Relaxed structures from a DFT study of S on As's site at the Al core of the 90° Shockley partial in AlAs (F-43m)

They can include metastable forms and reference structures, such as a clean host or a free molecule. Learned potentials proposed many of the starting structures, and made any amorphous part.

The defect in the dipole's cell (Al288As287S, charge -1), relaxed in r2SCAN:
576
Lattice="19.6482 -19.728 0.0167 22.0094 19.728 -0.0284 0 0 16.0645" pbc="T T T"
As 20.433 -16.858 0.026
Al 22.728 -16.029 0.023
As 15.679 -13.56 0.026
As 22.628 -13.57 0.014
Al 18.002 -12.739 0.022
As 10.992 -10.269 0.031
As 17.977 -10.272 0.015
Al 20.3 -9.453 0.01
Al 13.32 -9.421 0.015
As 20.339 -6.99 0.008
Al 29.49 -6.275 0.015
Al 15.718 -6.152 0.007
Al 22.66 -6.162 0.002
Al 8.609 -6.133 0.019
As 29.517 -3.856 0.005
As 8.518 -3.674 0.019
As 22.792 -3.701 -0.003
Al 3.809 -2.869 0.019
Al 18.218 -2.87 0.002
As 18.568 -0.425 0.003
As 38.185 -0.418 0.009
Al 1.1 0.413 0.027
Al 7.913 0.409 0.034
As 35.466 2.831 0.03
As 21.203 2.874 -0.006
Al 23.544 3.703 -0.009
Al 37.78 3.695 0.011
Al 16.696 3.764 -0.002
As 30.667 6.088 0.03
As 16.756 6.203 0.004
As 23.644 6.165 -0.002
Al 19.055 7.012 -0.002
Al 25.98 6.973 0.002
Al 32.997 6.958 0.018
As 26.005 9.442 0.002
As 19.065 9.462 0.006
Al 14.453 10.244 0.02
Al 21.368 10.287 -0.002
Al 28.333 10.267 0.013
As 21.32 12.744 -0.001
As 28.301 12.737 0
Al 16.69 13.551 0.018
Al 23.627 13.565 -0.004
As 23.511 16.023 -0.01
Al 18.845 16.857 0.006
As 36.226 -3.727 0.051
Al 31.77 -2.959 0.114
As 31.467 -0.591 0.107
As 3.44 -0.421 0.077
Al 35.805 0.351 0.113
Al 30.671 3.583 0.07
As 14.414 12.686 0.056
Al 14.02 0.614 0.251
Al 11.682 0.645 1.308
As 12.26 -3.528 1.872
Al 24.384 0.412 1.928
As 10.971 2.918 1.945
As 16.977 -16.848 2.037
Al 19.282 -16.021 2.034
As 19.175 -13.56 2.027
As 26.07 -13.535 1.999
Al 14.478 -12.764 2.035
Al 21.482 -12.741 2.022
As 14.477 -10.274 2.024
As 21.448 -10.281 2.017
As 28.342 -10.284 1.995
Al 16.814 -9.451 2.025
Al 23.755 -9.455 2.014
Al 30.658 -9.516 2.007
Al 9.832 -9.405 2.041
As 30.645 -7.091 2.006
As 16.858 -6.979 2.026
As 23.779 -7.001 2.011
As 9.844 -6.901 2.028
Al 19.197 -6.162 2.018
Al 26.09 -6.193 2.003
Al 12.186 -6.045 1.974
As 5.031 -3.676 2.036
As 19.333 -3.699 2.02
As 26.178 -3.738 1.999
Al 21.677 -2.861 2.002
Al 28.485 -2.93 1.999
Al 14.723 -2.835 1.991
As 28.825 -0.487 2.012
As 22.017 -0.411 1.991
Al 17.544 0.416 2.046
Al 39.329 0.42 1.999
As 4.231 2.87 2.011
As 17.771 2.872 2.006
As 24.708 2.867 1.988
Al 34.218 3.561 2.048
Al 6.494 3.747 1.976
Al 20.081 3.709 2.006
Al 27.091 3.651 1.986
Al 13.236 3.807 1.967
As 27.154 6.132 2.002
As 34.159 6.076 2.019
As 13.298 6.234 2.003
As 20.181 6.168 2.006
Al 29.504 6.939 2.039
Al 8.717 7.008 1.96
Al 15.607 7.001 2.009
Al 22.496 6.998 2.005
As 15.609 9.442 2.021
As 29.522 9.438 2.021
As 22.524 9.461 2.007
Al 17.904 10.273 2.011
Al 24.843 10.285 2.007
As 17.857 12.724 2.013
As 24.811 12.751 2.007
Al 20.148 13.558 2.007
Al 27.131 13.587 2.009
As 20.032 16.012 1.999
Al 22.317 16.848 1.996
As 22.007 19.303 1.999
Al 32.914 -6.211 2.079
As 32.867 -3.769 2.144
Al 7.349 -2.795 2.05
Al 35.105 -2.808 2.061
As 15.254 -0.434 2.085
As 34.583 -0.433 2.062
Al 4.627 0.424 2.062
As 31.807 2.736 2.117
As 7.008 -0.351 2.163
Al 31.238 0.301 2.295
S 11.846 -0.381 3.711
Al 11.197 -2.757 3.939
Al 27.679 0.397 3.921
Al 35.91 0.381 3.888
As 20.444 -16.853 4.041
Al 22.74 -16.025 4.038
As 15.69 -13.556 4.037
As 22.632 -13.569 4.029
Al 18.01 -12.737 4.034
Al 24.929 -12.744 4.019
As 10.992 -10.277 4.042
As 17.984 -10.274 4.029
As 24.888 -10.295 4.018
Al 20.304 -9.455 4.025
Al 27.192 -9.497 4.006
Al 13.314 -9.405 4.022
As 27.187 -7.061 4.01
As 20.342 -6.995 4.022
As 13.339 -6.904 4
Al 29.503 -6.334 4.011
Al 22.659 -6.164 4.017
Al 15.703 -6.131 4.033
Al 8.693 -6.004 4.038
As 29.496 -3.924 3.986
As 15.81 -3.662 4.043
As 22.78 -3.706 4.013
As 36.273 -3.739 4.025
As 8.723 -3.46 4.04
Al 3.791 -2.875 4.035
Al 18.196 -2.856 4.026
Al 25.102 -2.884 4.003
As 3.452 -0.422 4.032
As 25.372 -0.429 3.992
As 38.263 -0.416 4.02
Al 1.127 0.42 4.02
Al 14.101 0.42 4.043
Al 20.918 0.425 4.025
As 28.222 2.825 4.028
As 35.494 2.844 4.039
As 14.316 2.873 3.965
As 21.215 2.878 4.01
As 7.58 2.993 4.009
Al 16.633 3.692 4.005
Al 23.553 3.707 3.995
Al 37.801 3.705 4.014
Al 9.866 3.791 3.969
As 16.721 6.149 4.014
As 9.866 6.228 3.963
As 23.657 6.174 4.007
Al 32.996 6.949 4.023
Al 12.163 7.022 4.008
Al 19.029 6.98 4.012
Al 25.992 6.994 4.003
As 19.051 9.437 4.014
As 12.156 9.453 4.013
As 26.03 9.472 4.011
Al 14.461 10.246 4.027
Al 21.356 10.272 4.015
Al 28.363 10.317 4.018
As 14.434 12.683 4.043
As 21.313 12.731 4.013
As 28.368 12.814 4.012
Al 16.711 13.542 4.023
Al 23.619 13.557 4.012
As 23.5 16.015 4.006
Al 18.885 16.856 4.011
As 18.57 -0.411 4.086
Al 30.652 3.574 4.106
As 30.66 6.079 4.068
Al 31.718 -3.037 4.191
Al 8.057 0.587 4.226
As 31.249 -0.625 4.713
Al 10.38 0.575 5.352
As 28.931 -0.616 5.759
As 34.906 -0.457 5.945
As 11.001 2.901 5.927
As 19.175 -13.56 6.046
As 26.07 -13.531 6.039
Al 14.515 -12.724 6.041
Al 21.485 -12.742 6.04
As 21.449 -10.282 6.035
As 28.345 -10.28 6.016
As 14.492 -10.247 6.028
Al 23.756 -9.456 6.024
Al 30.654 -9.497 6.038
Al 9.831 -9.406 6.045
Al 16.827 -9.443 6.035
As 30.649 -7.065 6.04
As 16.869 -6.978 6.029
As 23.78 -7.003 6.025
As 9.841 -6.903 6.044
Al 19.204 -6.163 6.029
Al 26.094 -6.209 6.019
Al 12.184 -6.054 6.018
As 26.173 -3.759 6.014
As 5.016 -3.699 6.033
As 19.337 -3.704 6.026
As 12.251 -3.541 6.024
Al 28.492 -3.03 5.981
Al 21.676 -2.866 6.022
Al 35.147 -2.921 6.031
Al 7.323 -2.799 6.045
As 22.013 -0.417 6.031
Al 24.331 0.44 6.005
Al 39.377 0.431 6.011
As 4.222 2.877 6.035
As 17.745 2.871 6.019
As 24.684 2.888 6.015
Al 6.493 3.749 6.038
Al 13.279 3.734 5.995
Al 20.069 3.7 6.013
Al 27.047 3.702 6.001
Al 34.304 3.684 6.048
As 13.296 6.179 6.001
As 20.175 6.163 6.019
As 27.138 6.169 6.022
As 34.203 6.159 6.035
Al 8.72 7.006 5.984
Al 15.598 6.986 6.023
Al 22.493 6.99 6.014
Al 29.488 6.971 6.045
As 15.606 9.432 6.031
As 22.521 9.453 6.021
As 29.515 9.459 6.032
Al 17.907 10.255 6.022
Al 24.841 10.274 6.019
As 17.869 12.704 6.019
As 24.804 12.739 6.018
Al 20.157 13.554 6.024
Al 27.123 13.571 6.016
As 20.049 16.011 6.019
Al 22.334 16.853 6.021
As 22.066 19.315 6.025
As 16.977 -16.844 6.057
Al 19.288 -16.022 6.053
Al 32.95 -6.28 6.082
As 32.923 -3.847 6.137
Al 14.676 -2.8 6.067
As 6.781 -0.395 6.091
Al 4.493 0.419 6.069
Al 17.367 0.429 6.068
As 31.969 2.816 6.141
As 14.956 -0.348 6.185
Al 32.66 0.429 6.408
As 10.247 -0.408 7.662
As 25.545 -0.416 7.939
Al 27.938 0.413 7.862
Al 35.976 0.388 7.942
As 22.64 -13.56 8.048
Al 24.928 -12.703 8.035
As 17.98 -10.268 8.048
As 24.903 -10.254 8.033
Al 27.214 -9.457 8.024
Al 13.321 -9.422 8.037
Al 20.304 -9.45 8.043
As 20.342 -6.986 8.041
As 27.234 -7.005 8.029
As 13.361 -6.939 8.009
Al 22.664 -6.16 8.034
Al 29.547 -6.217 8.041
Al 15.716 -6.148 8.037
As 29.613 -3.756 8.029
As 36.282 -3.788 8.031
As 15.849 -3.689 8.035
As 22.794 -3.696 8.029
Al 18.211 -2.866 8.035
Al 25.122 -2.864 8.011
Al 10.833 -2.789 7.954
As 18.561 -0.421 8.025
As 38.291 -0.43 8.022
Al 20.888 0.43 8.016
As 7.634 2.876 8.019
As 21.197 2.881 8.027
As 28.251 2.857 7.985
As 14.415 3.014 8.022
Al 9.892 3.748 7.952
Al 23.534 3.714 8.021
Al 37.806 3.708 8.041
Al 16.698 3.77 8.033
As 9.865 6.192 7.977
As 16.758 6.21 8.033
As 23.639 6.174 8.03
Al 12.166 6.984 8.011
Al 19.057 7.014 8.031
Al 25.974 6.984 8.034
Al 32.995 6.968 8.039
As 12.159 9.419 8.015
As 19.066 9.464 8.036
As 26.002 9.451 8.035
Al 14.461 10.223 8.047
Al 21.371 10.285 8.032
Al 28.33 10.273 8.042
As 21.325 12.742 8.035
As 28.3 12.743 8.032
Al 16.722 13.496 8.03
Al 23.633 13.564 8.032
As 23.522 16.023 8.03
Al 18.889 16.832 8.029
As 20.447 -16.853 8.064
Al 22.74 -16.022 8.06
As 15.684 -13.553 8.056
Al 18.009 -12.734 8.054
As 10.99 -10.263 8.059
Al 8.608 -6.128 8.058
As 8.519 -3.669 8.058
Al 3.821 -2.868 8.059
As 3.481 -0.417 8.121
Al 1.144 0.42 8.084
Al 7.947 0.408 8.069
As 35.488 2.832 8.06
Al 30.655 3.625 8.089
As 30.657 6.115 8.054
As 14.434 12.662 8.079
Al 31.936 -3.023 8.205
Al 13.976 0.623 8.304
As 32.501 -0.617 8.698
Al 11.655 0.609 9.402
As 34.762 -0.609 9.83
As 12.258 -3.576 9.898
As 28.82 -0.475 9.916
As 26.072 -13.529 10.028
As 21.454 -10.277 10.049
As 28.342 -10.289 10.025
Al 30.656 -9.526 10.036
Al 23.761 -9.449 10.044
As 30.643 -7.098 10.037
As 23.79 -6.993 10.04
Al 19.193 -6.159 10.048
Al 26.103 -6.185 10.033
Al 12.188 -6.063 9.993
As 26.197 -3.725 10.02
Al 21.673 -2.858 10.033
Al 28.51 -2.934 10.026
Al 14.701 -2.816 10.026
As 22.017 -0.407 10.016
Al 24.38 0.424 9.964
Al 39.333 0.431 10.045
As 4.237 2.867 10.047
As 10.975 2.929 9.959
As 17.774 2.877 10.04
As 24.701 2.875 10.018
Al 20.08 3.714 10.043
Al 27.078 3.666 10.025
Al 6.495 3.754 10.007
Al 13.24 3.799 10.006
As 27.148 6.142 10.035
As 34.152 6.083 10.042
As 13.303 6.23 10.036
As 20.181 6.173 10.043
Al 8.722 7.001 9.987
Al 15.61 6.997 10.044
Al 22.496 7 10.043
As 29.516 9.446 10.05
As 22.523 9.462 10.045
Al 17.909 10.266 10.049
Al 24.843 10.284 10.046
As 24.811 12.75 10.045
Al 20.154 13.552 10.045
Al 27.131 13.586 10.046
As 20.037 16.008 10.044
Al 22.324 16.848 10.036
As 22.008 19.304 10.041
As 16.986 -16.841 10.072
Al 19.295 -16.016 10.07
As 19.178 -13.556 10.06
Al 14.477 -12.761 10.063
Al 21.488 -12.737 10.055
As 14.473 -10.272 10.052
Al 9.829 -9.405 10.072
Al 16.811 -9.448 10.056
As 16.853 -6.976 10.057
As 9.841 -6.908 10.061
Al 32.937 -6.316 10.129
As 5.035 -3.675 10.075
As 19.329 -3.694 10.052
Al 35.15 -3.04 10.055
Al 7.357 -2.798 10.103
As 15.274 -0.422 10.103
Al 4.665 0.423 10.108
Al 17.547 0.418 10.071
As 31.766 2.784 10.14
Al 34.2 3.577 10.057
Al 29.494 6.956 10.069
As 15.614 9.436 10.056
As 17.862 12.717 10.056
As 32.898 -3.89 10.238
As 7.053 -0.346 10.215
Al 31.07 0.4 10.382
As 11.791 -0.392 11.717
Al 27.729 0.384 11.92
As 24.887 -10.295 12.049
Al 27.192 -9.501 12.039
As 27.185 -7.063 12.041
As 13.336 -6.908 12.033
Al 29.5 -6.335 12.043
Al 22.658 -6.163 12.045
As 29.495 -3.921 12.017
As 22.784 -3.704 12.037
Al 25.107 -2.879 12.028
Al 11.193 -2.764 11.967
As 25.404 -0.425 12.006
As 38.121 -0.421 11.988
Al 35.734 0.405 12
As 28.225 2.823 12.049
As 14.331 2.865 11.998
As 21.217 2.877 12.044
As 7.573 3.005 12.039
Al 16.63 3.696 12.039
Al 23.556 3.702 12.038
Al 37.791 3.696 12.041
Al 9.869 3.783 11.989
As 9.865 6.223 11.993
As 23.657 6.169 12.043
Al 12.162 7.015 12.038
Al 25.993 6.985 12.048
As 12.153 9.445 12.043
As 26.027 9.463 12.048
As 28.361 12.798 12.047
As 23.494 16.015 12.048
Al 18.864 16.852 12.043
As 20.447 -16.854 12.077
Al 22.744 -16.027 12.072
As 15.676 -13.563 12.069
As 22.633 -13.57 12.062
Al 18.002 -12.743 12.066
Al 24.93 -12.744 12.051
As 10.993 -10.276 12.072
As 17.978 -10.277 12.06
Al 20.3 -9.456 12.055
Al 13.315 -9.403 12.056
As 20.34 -6.994 12.051
Al 15.696 -6.124 12.064
Al 8.681 -6.018 12.074
As 36.261 -3.756 12.105
As 15.802 -3.655 12.072
As 8.714 -3.5 12.079
Al 3.788 -2.877 12.071
Al 18.188 -2.85 12.058
As 3.447 -0.423 12.062
As 18.58 -0.408 12.115
Al 1.116 0.418 12.064
Al 14.088 0.396 12.07
Al 20.927 0.423 12.062
As 35.454 2.857 12.052
Al 30.636 3.624 12.148
As 30.651 6.112 12.096
As 16.726 6.154 12.051
Al 19.029 6.986 12.05
Al 32.994 6.955 12.058
As 19.049 9.444 12.058
Al 14.465 10.216 12.071
Al 21.355 10.274 12.053
Al 28.358 10.308 12.056
As 14.44 12.645 12.109
As 21.309 12.733 12.056
Al 16.71 13.519 12.072
Al 23.616 13.557 12.05
Al 31.716 -3.034 12.223
Al 8.054 0.609 12.317
As 31.218 -0.619 12.618
Al 10.374 0.607 13.43
As 28.905 -0.633 13.794
As 28.339 -10.292 14.049
Al 26.08 -6.216 14.049
As 26.151 -3.765 14.04
Al 28.471 -3.049 14.027
Al 39.252 0.413 14.039
As 10.99 2.935 13.977
Al 13.275 3.733 14.011
Al 20.071 3.698 14.048
As 13.298 6.18 14.034
Al 8.72 6.995 14.015
Al 27.118 13.561 14.049
As 21.981 19.316 14.036
As 16.953 -16.852 14.083
Al 19.27 -16.032 14.081
As 19.164 -13.568 14.076
As 26.066 -13.531 14.074
Al 14.512 -12.721 14.081
Al 21.476 -12.749 14.07
As 21.441 -10.288 14.065
As 14.489 -10.242 14.065
Al 23.748 -9.464 14.055
Al 30.647 -9.506 14.066
Al 9.831 -9.414 14.082
Al 16.825 -9.441 14.068
As 30.629 -7.078 14.073
As 16.867 -6.976 14.059
As 23.768 -7.01 14.054
As 9.841 -6.917 14.076
Al 32.925 -6.278 14.12
Al 19.203 -6.161 14.06
Al 12.184 -6.065 14.061
As 5.007 -3.71 14.067
As 19.34 -3.702 14.053
As 12.247 -3.574 14.061
Al 21.683 -2.866 14.052
Al 35.085 -2.915 14.101
Al 7.315 -2.819 14.064
Al 14.662 -2.799 14.097
As 34.819 -0.455 14.056
As 6.751 -0.419 14.134
As 22.038 -0.419 14.062
Al 4.476 0.411 14.105
Al 17.384 0.424 14.105
Al 24.373 0.422 14.051
As 31.954 2.844 14.136
As 4.22 2.871 14.07
As 17.749 2.869 14.052
As 24.695 2.875 14.05
Al 27.063 3.671 14.054
Al 34.278 3.692 14.095
Al 6.488 3.753 14.067
As 27.145 6.145 14.059
As 20.176 6.16 14.054
As 34.202 6.165 14.067
Al 15.599 6.985 14.059
Al 22.494 6.986 14.051
Al 29.489 6.964 14.096
As 15.607 9.429 14.081
As 22.52 9.449 14.056
As 29.514 9.451 14.069
Al 17.901 10.267 14.067
Al 24.84 10.268 14.055
As 17.856 12.72 14.082
As 24.8 12.732 14.053
Al 20.144 13.566 14.062
As 20.021 16.027 14.06
Al 22.31 16.859 14.053
As 32.87 -3.852 14.183
As 14.993 -0.353 14.216
Al 32.547 0.433 14.35
As 10.211 -0.408 15.749
Al 28.039 0.346 15.949
Al 10.83 -2.788 15.964
As 25.578 -0.425 15.995
As 28.274 2.815 16.031
As 7.629 2.877 16.049
Al 9.884 3.755 15.989
As 9.863 6.197 16.022
Al 12.164 6.99 16.039
As 12.156 9.424 16.048
Al 24.916 -12.718 16.07
As 24.883 -10.275 16.067
Al 27.192 -9.487 16.056
As 27.187 -7.049 16.061
As 13.36 -6.935 16.058
As 15.855 -3.693 16.059
Al 25.12 -2.859 16.051
Al 20.901 0.422 16.051
As 14.406 3.014 16.052
